Calculated properties

| Compound | Space group | System | Functional | Remark | Result |
|---|---|---|---|---|---|
| tetragonal LaSnPb₂ | P4/mmm | - | AM05 | doubtful: it includes the strain energy of another functional's geometry | E_mix (ref. LaPb₃ and LaSn₃, both Pm3̄m) 7.142 meV per atom |
| trigonal Cd₃Mg₃SSe₅ | P3m1 | P_Se (site 2 of 5), 1 in 20 | PBE | doubtful: the moment doesn't fit the electron count, so bands are partly filled on this k-mesh | cell spin magnetic moment 0.556 Bohr magnetons; maximum local spin moment 0.141 Bohr magnetons |